Computed values

crystal; space group; functional; N(EF) [per eV per atom]
Nb3Mo2Ru; P4/mmm; r²SCAN; 0.75